wurtzite AlN with Mg on 16.7% of the cation sites and Ti on 16.7% of the cation sites, (0001) film at +3% biaxial strain, one quasi-random Al32Mg8Ti8N48 cell | DFT-PBEsol (remark: not checked against measurements) | cell parameter a 3.289 Å | lattice constant c 4.815 Å
Mo2BC (Cmcm, orthorhombic), axes c < a < b | DFT (r2SCAN) (remark: the lattice has imaginary phonons at 295 K in one or more functionals) | unit-cell edge length a 3.098 Å | unit-cell parameter b 17.407 Å | lattice parameter c 3.065 Å
layered hexagonal phase of GaN containing zinc at 4.17% and tantalum at 2.08% of the cation sites, constrained to stay flat, stress-free, one quasi-random Ga45Zn2TaN48 cell | DFT-PBEsol (remark: not checked against measurements) | cell parameter a 3.313 Å | lattice constant c 4.736 Å
layered hexagonal phase of AlN containing magnesium at 33.3% and tantalum at 16.7% of the cation sites, constrained to stay flat, stress-free, one quasi-random Al24Mg16Ta8N48 cell | DFT-PBEsol (remark: not checked against measurements) | cell parameter a 3.458 Å | lattice constant c 4.237 Å